1. Co₃Ag₂Ru₃ in P3m1, fixed Co₃Ag₂Cu₃ cell: PET-OMat-S (machine-learned potential) (remark: without LO-TO splitting) highest zone-center phonon frequency 290 cm-1
2. Sr₃Ti₂ZrO₉ in P3̄m1, biaxial ε_∥ = -1.2%, (0001) plane: DFT (r2SCAN) energy relative to the unstrained cell 4.024 meV/atom, mean in-plane stress, positive in tension -4.292 GPa
3. NbRhCo₄ in F4̄3m: DFT (r2SCAN) (remark: doubtful; without LO-TO splitting) highest zone-center phonon frequency 346 cm-1
4. ordered Sr₀.₅Ca₀.₅I₂ in P2/m, biaxial ε_∥ = +2%, (100) plane: rev-vdW-DF2 (remark: without LO-TO splitting) highest zone-center phonon frequency 182 cm-1
5. CrCuTe₄ in P2/m, biaxial ε_∥ = +1.5%, (100) plane: HSEsol net magnetic moment 0.51 μB/atom
6. pyrite-type SnO₂, [110]–[001] shear strain: +0.75%: DFT (r2SCAN) lowest optical phonon at the zone centre (negative if imaginary) 108.0 cm⁻¹
7. WCu₃ in P6₃/mmc, fixed WIr₃ cell: r2SCAN+SOC density of states within about 0.2 eV of the Fermi level 0.792 states/eV per atom
8. ordered PbZnS₀.₅Te₁.₅ in Pm: DFT (PBEsol) (remark: without LO-TO splitting) highest zone-center phonon frequency 260 cm-1